{"compound": "a free-standing (011) film of 8 cation layers cut from polar orthorhombic (Pca21) Hf0.5Zr0.5O2", "system": "polar axis c, Hf and Zr in alternate planes, in-plane lattice relaxed, with areas as cut, with 1 × (OH⁻ added on the positive face and H⁺ added on the negative face) per 37 Å² cell", "method": "r2SCAN+rVV10", "remark": "not checked against measurements", "change from the bulk in the spacing between cation layers 7 and 8 (counted from the polarization's positive face) [%]": -8.4}
{"compound": "Pca2_1 HfO₂ (101) slab in vacuum (8 cation layers)", "system": "polar axis c, at +3% biaxial strain, with 1 × (OH⁻ added on the positive face and H⁺ added on the negative face) per 39 Å² cell", "method": "r2SCAN+rVV10", "remark": "not checked against measurements", "change from the bulk in the spacing between cation layers 7 and 8 (counted from the polarization's positive face) [%]": -13.1}
{"compound": "Pca2_1 ZrO₂ (101) slab in vacuum (8 cation layers)", "system": "polar axis c, with 2 × (O replaced by 2 F) on each face per 37 Å² cell", "method": "r2SCAN+rVV10", "remark": "not checked against measurements; it may have no barrier to the lower form; only metastable", "change from the bulk in the spacing between cation layers 7 and 8 (counted from the polarization's positive face) [%]": 0.2}